{"compound": "CdInAlO4", "space_group": "R3m", "system": "-0.75% biaxial strain in the (0001) plane", "method": "SevenNet-l3i5 (machine-learned potential)", "strain-induced change in total energy [meV atom⁻¹]": 0.979, "mean in-plane stress σ_∥ (positive = tensile) [GPa]": -1.666}
{"compound": "tetragonal InPS4", "space_group": "I-4, No. 82", "system": "-1% (001) biaxial strain", "method": "PBE", "strain-induced change in total energy [meV atom⁻¹]": 0.355, "mean in-plane stress σ_∥ (positive = tensile) [GPa]": -0.174}
{"compound": "rhombohedral Sb2SSeTe", "space_group": "R3m, No. 160", "system": "-0.75% (0001) biaxial strain", "method": "r2SCAN+rVV10", "strain-induced change in total energy [meV atom⁻¹]": 0.981, "mean in-plane stress σ_∥ (positive = tensile) [GPa]": -0.733}
{"compound": "monoclinic SnGeSi6O16", "space_group": "C2, No. 5", "system": "+2% (010) biaxial strain", "method": "PET-OMat-S (machine-learned potential)", "strain-induced change in total energy [meV atom⁻¹]": 1.640, "mean in-plane stress σ_∥ (positive = tensile) [GPa]": 0.801}
{"compound": "trigonal Hf2VN3", "space_group": "P-3m1, No. 164", "system": "-2.4% (11-20) biaxial strain", "method": "MACE-MPA-0 (machine-learned potential)", "strain-induced change in total energy [meV atom⁻¹]": 18.79, "mean in-plane stress σ_∥ (positive = tensile) [GPa]": -12.21}
{"compound": "monoclinic YSc2InN4", "space_group": "P2/m, No. 10", "system": "+2.4% (001) biaxial strain", "method": "PET-OMAD-S (machine-learned potential)", "strain-induced change in total energy [meV atom⁻¹]": 16.31, "mean in-plane stress σ_∥ (positive = tensile) [GPa]": 8.717}
{"compound": "trigonal ordered Cd0.5Zn0.5O", "space_group": "P3m1, No. 156", "system": "shear strain of +3% between the [0001] and [1-100] directions", "method": "MACE-MPA-0 (machine-learned potential)", "strain-induced change in total energy [meV atom⁻¹]": 0.728, "shear stress component [GPa]": 0.531}
{"compound": "trigonal ordered In0.5Ga0.5P", "space_group": "P3m1, No. 156", "system": "-3% (0001) biaxial strain", "method": "PBEsol", "strain-induced change in total energy [meV atom⁻¹]": 21.35, "mean in-plane stress σ_∥ (positive = tensile) [GPa]": -5.242}
{"compound": "rhombohedral ordered AlSe0.5S0.5", "space_group": "R3m, No. 160", "system": "+1.2% (0001) biaxial strain", "method": "PET-OMAD-S+D3(BJ) (machine-learned potential)", "strain-induced change in total energy [meV atom⁻¹]": 2.298, "mean in-plane stress σ_∥ (positive = tensile) [GPa]": 1.359}
{"compound": "H4SnN2F2", "space_group": "C2/m", "system": "+1.5% shear strain between [001] and [010]", "method": "rev-vdW-DF2", "strain-induced change in total energy [meV atom⁻¹]": 0.033, "shear stress component [GPa]": 0.067}
{"compound": "orthorhombic MnFe2Co8Ni", "space_group": "Cmm2, No. 35", "system": "ε_biax = -3.6% in the (001) plane, all other strains zero", "method": "PBE", "remark": "doubtful", "strain-induced change in total energy [meV atom⁻¹]": 39.27}
{"compound": "tetragonal ordered CdSe0.5S0.5", "space_group": "P-4m2, No. 115", "system": "uniaxially strained by +1% along [100]", "method": "Stillinger-Weber (force field)", "strain-induced change in total energy [meV atom⁻¹]": 0.737, "uniaxial stress σ (positive in tension) [GPa]": 0.899}
{"compound": "orthorhombic Fe3Pt4Ni5", "space_group": "Pmmm, No. 47", "system": "uniaxially strained by -1.2% along [001]", "method": "EAM (force field)", "strain-induced change in total energy [meV atom⁻¹]": 0.393, "uniaxial stress σ (positive in tension) [GPa]": -0.837}
{"compound": "monoclinic Ga3Al4PAs6", "space_group": "Cm, No. 8", "system": "-2% (100) biaxial strain", "method": "GFN1-xTB (tight binding)", "strain-induced change in total energy [meV atom⁻¹]": 7.243, "mean in-plane stress σ_∥ (positive = tensile) [GPa]": -2.635}
{"compound": "NdMn2Si2", "space_group": "I4/mmm", "system": "+2% uniaxial strain along [001], other dimensions held", "method": "PET-OMat-S (machine-learned potential)", "strain-induced change in total energy [meV atom⁻¹]": 3.651, "uniaxial stress σ (positive in tension) [GPa]": 3.396}
{"compound": "Pt3SeS5", "system": "isolated sheet, under an in-plane biaxial strain of +2.25%", "method": "GFN1-xTB (tight binding)", "strain-induced change in total energy [meV atom⁻¹]": 8.892, "mean in-plane 2D stress (positive = tensile) [N/m]": 1.631}
{"compound": "tetragonal Ga5P2As2Sb", "space_group": "I-4m2, No. 119", "system": "ε_biax = +3.6% in the (001) plane, all other strains zero", "method": "PET-OMAD-S (machine-learned potential)", "strain-induced change in total energy [meV atom⁻¹]": 24.98, "mean in-plane stress σ_∥ (positive = tensile) [GPa]": 4.534}
{"compound": "Pb5CdTe6", "space_group": "C2/m", "system": "+4.5% uniaxial strain along [010]", "method": "GFN1-xTB (tight binding)", "strain-induced change in total energy [meV atom⁻¹]": 8.987, "uniaxial stress σ (positive in tension) [GPa]": 2.247}
{"compound": "NiCuAl2", "space_group": "P4/mmm", "system": "+1% biaxial strain in the (100) plane, other dimensions held", "method": "MACE-MPA-0 (machine-learned potential)", "strain-induced change in total energy [meV atom⁻¹]": 2.305, "mean in-plane stress σ_∥ (positive = tensile) [GPa]": 2.860}
{"compound": "tetragonal ordered Ta0.5Nb0.5Ru", "space_group": "P4/mmm, No. 123", "system": "-0.8% (001) biaxial strain", "method": "PET-OMat-S (machine-learned potential)", "strain-induced change in total energy [meV atom⁻¹]": 1.977, "mean in-plane stress σ_∥ (positive = tensile) [GPa]": -2.457}
{"compound": "tetragonal Ba3ZrTi2O9", "space_group": "P4mm, No. 99", "system": "+2% (001) biaxial strain", "method": "rigid-ion Morse (force field)", "remark": "doubtful", "strain-induced change in total energy [meV atom⁻¹]": 9.336, "mean in-plane stress σ_∥ (positive = tensile) [GPa]": 5.312}
{"compound": "monoclinic Sn2HfGeSi2N8", "space_group": "Cm, No. 8", "system": "uniaxially strained by +1.6% along [001]", "method": "SevenNet-0+D3(BJ) (machine-learned potential)", "strain-induced change in total energy [meV atom⁻¹]": 2.372, "uniaxial stress σ (positive in tension) [GPa]": 4.230}
{"compound": "SnSi7C8", "space_group": "R3m", "system": "+1% uniaxial strain along [11-20]", "method": "PET-OMAD-S (machine-learned potential)", "strain-induced change in total energy [meV atom⁻¹]": 1.277, "uniaxial stress σ (positive in tension) [GPa]": 3.759}
{"compound": "PbSe", "system": "isolated sheet, under an in-plane biaxial strain of +1.2%", "method": "PBEsol", "strain-induced change in total energy [meV atom⁻¹]": 3.325, "mean in-plane 2D stress (positive = tensile) [N/m]": 0.940}